Computed values

According to B2GP-PLYP-D3(BJ)//ωB97X-D3(BJ), the gas-phase dissociative electron attachment e⁻ + Mg(SiH3)Cl → MgCl⁻ + SiH3 (remark: not checked against measurements) has a thermochemical threshold energy at 0 K of 0.99 eV. At the rev-vdW-DF2//r2SCAN+rVV10 level, the reaction Al* + F* + Zn(C2H5)2(g) → Al(C2H5)* + ZnF(C2H5)(g) at the added Al atom (originally bonded to 5 F) on (01-12) face of α-AlF3 after addition of one AlF3 formula unit (lateral cell area of 1.92 nm²) (remark: not checked against measurements) shows a reaction energy of the ligand's uptake of 0.54 eV. According to r2SCAN+rVV10, the band of the O-H stretch of OH bonded to Hf (3 modes per cell) on OH-covered monoclinic HfO2(-111) (2.3 terminal OH nm⁻², 2.3 bridging OH nm⁻²) (lateral cell size 1.3 nm²) (remark: such values missed their lab check in r2SCAN+rVV10) has a harmonic wavenumber (intensity-weighted mean) of 3814 cm-1, an anharmonic wavenumber (Morse estimate) of 3627 cm-1 and a harmonic wavenumber with D in place of H of 2775 cm-1. According to r2SCAN+rVV10, w-GaN:Sc with Sc at 50% of cation sites (no applied stress, one quasirandom Ga24Sc24N48 supercell, single-domain homogeneous reversal by way of the h-BN-type structure) has a spontaneous polarization (half the charge switched along c) of 100.9 μC/cm², a mean travel of the anions relative to the cations of 1.027 Å and an effective charge of an anion over its travel of -3.10 e.